Computed values

compound & symmetry & theory & result \\
\hline
Ga$_{2}$AlAsSb$_{2}$ & P3m1 & HSE & calculated E$_{gap}$ 0.92 eV \\
lanthanum lutetium oxide (La$_{3}$LuO$_{6}$) & R$\bar{3}$ & SevenNet-0 (machine-learned potential) & lowest zone-center optical phonon frequency (negative if imaginary) 65.78 cm⁻¹ \\